Simulation summary

Crystal  Symmetry  Case  Theory  Remark  Result
ZnSe  F-43m, cubic  in shear on (111) along [1-10], other stresses relaxed  r2SCAN  on a coarse k-mesh that may miss the band edges  band gap at the r2SCAN maximum stress 1.19 eV
silver at a Σ13 (510)[001] symmetrical tilt grain boundary in body-centered cubic molybdenum  -  1.32 solute atoms per nm²  PBEsol  the same calculation in r2SCAN missed its lab check  segregation energy at the most stable site, relative to the most stable site in bulk Mo (negative = bound) -1.11 eV
bare NiAl(110)  -  recoil ejection of Ni from the surface, kick along the outward normal to the Ni atom, which has 4 Ni-Ni and 6 Ni-Al bonds to the surface and lies 0.17 Å below the highest atom, 0.92 nm² cell at 0 K, one trajectory after a recoil of 6.227 eV  r2SCAN molecular dynamics  -  potential energy gained by the system at time 129.4 fs 5.57 eV; potential energy gained by the system at time 180.05 fs 5.76 eV
wet-etch step in which aqueous F⁻ breaks the Ge-O bond of the GeO cluster model Ge(OH)-OGeOH  -  3 further explicit waters, etchant at 1 mol/L, associative path  LC-ωPBE-D3(BJ)/SMD//B3LYP-D4  this method missed its lab check  ΔG of the reactant complex vs. separated reactants (25 °C) 26.2 kJ mol⁻¹; G(first intermediate, adduct) − G(separated reactants) at 25 °C 8.1 kJ mol⁻¹; TS2 free energy vs. free reactants (2 H transfers, 25 °C) 22.5 kJ mol⁻¹; relative free energy at 25 °C of the adduct formed as the second intermediate, with the sum of the isolated reactants set to zero 12.4 kJ mol⁻¹; ΔG(TS3, 2 H transfers) vs. separated reactants at 25 °C 18.0 kJ mol⁻¹; ΔG(separated reactants → adduct IM3) at 25 °C 5.0 kJ mol⁻¹
(V_S + H) near the interface of monolayer MoS2 with an overlying amorphous SiO2 film  -  1.5 Å into the monolayer MoS2 from interface 1  HISS  one site in one model; a nearby site is lower; a lower state of another sort isn't counted; includes a wider rearrangement of the stack; not checked against measurements  binding energy E_b referenced to an isolated H atom, positive for a bound state, with the defect charge unchanged at -2 2.26 eV; binding energy relative to a free H atom, positive if bound, Fermi level at the conduction-band bottom of 1L MoS2 2.77 eV
amorphous ternary oxide containing gallium and zinc in a mole ratio of 5 to 1  -  defect-free  r2SCAN  such values missed their lab check; a learned potential made the glass  mean size of the quadrupole coupling C_Q of ⁶⁷Zn, highest of 8 quenched samples 23.5 MHz; sample-to-sample 1σ of the mean ⁶⁷Zn quadrupolar coupling strength C_Q, 8 quenched samples 2.3 MHz; mean size of the quadrupole coupling C_Q of ⁷¹Ga, mean over 8 quenched samples 16.4 MHz; mean size of the quadrupole coupling C_Q of ⁷¹Ga, lowest of 8 quenched samples 15.3 MHz; average magnitude of the ⁷¹Ga quadrupole coupling constant C_Q, maximum of 8 quenched samples 17.8 MHz; 1σ scatter of the mean absolute C_Q = e²qQ/h of ⁷¹Ga over 8 quenched samples 0.8 MHz
α-cristobalite SiO2(101) with 4.9 NH2 per nm²  -  etch step (*O)SiF3 + HF(g) + HF(g) → *OH + HF(g) + SiF4(g) (HF breaking the last Si-O back bond, with a second HF as the proton's relay; once the site has reacted with 2 HF), 1.63 nm² cell  rev-vdW-DF2//r2SCAN+rVV10  not checked against measurements; a better way to the gas may need less; the surface is metastable, as it has a lower form  ΔE for desorbing both volatile reaction products 1.00 eV
the first intermediate in the aqueous cleavage of the Ti-N bond of Ti(OH)3-NH2 (a cluster model of the oxidised surface of a nitride of Ti) by HF2⁻  -  3 further explicit waters, etchant at 1 mol/L, a path on which the metal first binds the new group; at this point: with the bond whole and a new group other than water on the metal  B3LYP-D4/C-PCM  -  angle between the newly formed bond and the leaving-group bond 86 deg
gas-phase dissociative electron attachment e⁻ + Zr(OMe)4(NCMe) → Zr(OMe)3(NCMe)⁻ + OCH3  -  NCMe: acetonitrile  r2SCAN-D4//ωB97X-D3(BJ)  not checked against measurements  thermodynamic energy threshold E_thr at 0 K 2.41 eV
(10-10)-cut slab of B4 (wurtzite, P63mc) ZnO with 6 cationic layers and vacuum on both sides  -  2×1 cell, bare, doped with 1 Ga for Zn and 1 N for O per 34 Å² cell, dopants in the second cation layer  r2SCAN on r2SCAN+rVV10 geometries  not checked against measurements  solution energy (taking up β-Ga2O3 and NH3 and giving off wurtzite ZnO and H2O) 1.418 eV per Ga; doping-induced change in the vacuum level difference (dopant-side surface minus opposite surface) -0.15 eV
(0001) surface of β-Si3N4 covered with NH2 (6.0 nm⁻²) and NH (6.0 nm⁻²)  -  reaction N-SiI3* + NH3 → N-SiI2(NH2)* + HI (co-reactant's ligand exchange; following N-H* + SiI4 → N-SiI3* + HI; the grafted Si is bonded to one NH of the surface), 1.50 nm² cell  transition-state theory on HSE06-D3(BJ)//r2SCAN+rVV10  r2SCAN+rVV10 missed its lab check on barriers  log10 of the gas-surface reaction rate per available site (s⁻¹) at a reactant partial pressure of 1 Torr and 100 °C -1.0; log10 of the gas-surface reaction rate per available site (s⁻¹) at a reactant partial pressure of 1 Torr and 200 °C -0.5; log10 of the gas-surface reaction rate per available site (s⁻¹) at a reactant partial pressure of 1 Torr and 300 °C -0.2; log10 of the gas-surface reaction rate per available site (s⁻¹) at a reactant partial pressure of 1 Torr and 400 °C 0.0
orthorhombic (Pca2_1) Hf0.5Zr0.5O2(001) ferroelectric capacitor with W(110) electrodes at zero bias  -  8 cation planes thick, ordered alloy, bcc W strained to fit the film, abrupt single-domain model, polarization counted from cubic fluorite, with Hf in place of all the outermost cations at its top interface, polarized toward the top interface, at the interface that the polarization points toward  r2SCAN+rVV10  not checked against measurements  interfacial separation (outermost film cations to first electrode plane) 2.54 angstrom; buckling of the first electrode layer 0.35 angstrom; σ_Bader (electrode half next to the interface) -0.19 e/nm²; average net charge on the film's outermost oxygen atoms from Bader analysis -1.26 e; largest outward offset of the film's O from its terminal cation layer 0.86 angstrom
subsurface interstitial B under the Mo/Si-terminated tetragonal MoSi2(110) surface  -  1.9 B atoms/nm², most stable site up to 2.15 Å deep  r2SCAN+rVV10 on rescaled rev-vdW-DF2 geometries  the same calculation in rev-vdW-DF2 missed its lab check on pure metals; metastable, as a structure with a displaced host atom lies lower  B absorption energy E_abs referenced to gas-phase BH3 − 3/2 H2 (negative values are exothermic) -0.21 eV; ΔE relative to on-surface B 0.07 eV
gaseous Ti(C6H6NO)2(OiPr)2 (C6H6NO has SMILES Cc1cccc([O-])n1)  -  from the crystal with space group P21/c, 8 formula units per primitive cell  rev-vdW-DF2  -  permanent dipole moment 3.88 D; average titanium–oxygen bond length 1.914 angstrom; average titanium–nitrogen bond length 2.242 angstrom
bare α-Al2O3(0001)  -  reaction Zr(NEtMe)4 → Zr(NEtMe)3* + NEtMe* (dissociative adsorption), 1.37 nm² cell  r2SCAN+rVV10  -  TS bond length of the new Zr-O bond 2.37 angstrom; TS bond length of the new N-Al bond 1.84 angstrom; saddle-point distance R(Zr···N) of the bond broken in the reaction 3.04 angstrom
SiH3SiH2SiH2 adsorbed on (100)-oriented, Co/Si-terminated CoSi after prior adsorption of 3.4 CH2CHCH2 per nm²  -  1.17 nm² cell  rev-vdW-DF2  the layer rearranges into a higher form than its reference, and a lower one may exist  shortest interfacial Si–Co bond, adsorbate Si to surface Co 2.25 angstrom; nearest-neighbor distance from adsorbate Si to surface Si 2.45 angstrom; shortest interfacial H–Co bond, adsorbate H to surface Co 1.52 angstrom; length of the longest Si-H bond within the adsorbed species 1.79 angstrom; maximum Si-Si bond length within the adsorbate 2.54 angstrom